r²SCAN gives an O atom (bonded to 2 Ga and 2 Zn; 3.66 Å from the defect) at interstitial H (charge -1; as a hydroxyl; nearest metals Ga at 2.5 Å, Zn at 2.5 Å, In at 2.7 Å, Zn at 3.0 Å and In at 3.1 Å) in amorphous InGaZnO4 of low density (5.24 g/cm³) (remark: not checked against measurements; a learned potential made the glass; it may ionize in a larger cell; metals trap two of the electrons, and in HSE06 such forms are almost never as stable as charge +1; includes a lasting rearrangement of the glass; without the cell's charged background, about 0.2 eV higher per unit of positive charge; with the core hole its sign may differ) an initial-state O 1s core-level binding energy shift relative to the O average in the defect-free film of -0.13 eV and a ΔE$_B$(O 1s, initial state) with respect to the same site in the defect-free cell of 0.24 eV.